DFT results

Crystal  System  Functional  Remark  Result
pre-fluorinated monoclinic HfO2(-111) (rearranged, F-bearing) that has lost 4.6 O/nm² and gained 2 F in place of each lost atom  reaction O(surface) + 2 HF(g) → 2 F(surface) + H2O(g), A = 1.31 nm² per surface cell  rev-vdW-DF2//r²SCAN+rVV10  not checked against measurements; a rebuilt layer, which a real surface needn't reach  mean reaction energy (from zero up to this coverage) -1.17 eV; mean reaction energy (from 3.1 per nm² up to this coverage) -1.18 eV
bare buckled-dimer Si(100), p(2×2) cell, following chlorine adsorption to 3.4 × 10¹⁴ cm⁻²  reaction HCl(g) → Cl(surface) + 1/2 H2(g), A = 1.18 nm² per surface cell  r²SCAN+rVV10  this method missed its lab check on metals  mean reaction energy (from zero up to this coverage) -1.87 eV
bare Cu(110) following iodine adsorption, 2.8 × 10¹⁴ cm⁻² I added  reaction I(g) → I(surface), A = 0.72 nm² per surface cell  rev-vdW-DF2//r²SCAN+rVV10  r2SCAN+rVV10 missed its lab check  mean reaction energy (from zero up to this coverage) -3.08 eV
bare Al(111) following sulfur adsorption, 3.6 × 10¹⁴ cm⁻² S added  reaction 1/2 S2(g) → S(surface), A = 0.83 nm² per surface cell  r²SCAN+rVV10  this method missed its lab check  mean reaction energy (from zero up to this coverage) -2.76 eV; mean reaction energy (from 1.2 per nm² up to this coverage) -2.76 eV